Computed values

CaCrCl4 (I4/mcm) by r2SCAN+rVV10 => magnetic moment per atom 0.00 μB/atom
Ta5W2Re2Sn (#166) by r²SCAN => magnetic moment per atom 0.00 μB/atom
KTlPb (#194) by HSE06 => magnetic moment per atom 0.00 μB/atom
TmPtBi (F-43m) by r²SCAN (remark: 4f moments left out) => magnetic moment per atom 0.00 μB/atom